Simulation summary

crystal	symmetry	system	theory	mean distance to the closest neighbouring atom [Å]	average of the 6 shortest interatomic distances from the Ti site [Å]
TiO2	P42/mnm	on the lattice of HfO2	DFT-PBE	2.066	2.095